LDA predicts that Sn<sub>3</sub>In<sub>5</sub>Au<sub>4</sub>Pd<sub>2</sub> (No. 1) (remark: doubtful: it includes the strain energy of another functional's geometry) has an energy of mixing from PdAu2Sn4 and PdAu2In4 in the C2/m structure of 1.459 meV/atom.